Computed values

We ran HSE06 on r2SCAN+rVV10 geometries on polar orthorhombic (Pca21) HfO2 with Al on 6.25% of the cation sites and Nb on 6.25% of the cation sites (stress-free, one quasi-random Hf28Al2Nb2O64 cell, lowest unconstrained path found for polarization reversal in 32 formula units) (remark: not checked against measurements) and found that its switching barrier is 28.2 meV per formula unit. We ran DFT-PBEsol on ZrO2:Si (Pca2₁, Si on 3.12% of cation sites) (zero stress, single Zr31SiO64 SQS, homogeneous polarization switching via the tetragonal phase) (remark: not checked against measurements) and found that its switching barrier is 14.2 meV per formula unit, its energy of the reversed state relative to the start, with the dopants left in place is 0.2 meV per formula unit and its spontaneous polarization (half the charge switched along c) is 48.9 μC/cm². We ran HSE06 on r2SCAN+rVV10 geometries on Sc-doped wurtzite GaN with Sc on 41.7% of cation sites ((0001) film biaxially strained by +1%, one Ga28Sc20N48 SQS, P reversal in 48 f.u., lowest path found, path unconstrained) (remark: not checked against measurements) and found that its switching barrier is 65.8 meV per formula unit. When vacancy-compensated Sc-doped Pca2₁ Hf0.5Zr0.5O2, Sc on 6.25% of cation sites and vacancies on 1.56% of O sites ((001) film with ε_xx = ε_yy = -2% in the film plane, one Hf15Zr15Sc2O63 SQS supercell, homogeneous reversal via space group Pbcm, O atoms traversing the cation planes) is calculated with DFT-PBEsol (remark: not checked against measurements), the switching barrier is 130.9 meV per formula unit, the energy of the reversed state relative to the start, with the dopants left in place is 2.2 meV per formula unit and the spontaneous polarization (half the charge switched along c) is 65.8 μC/cm².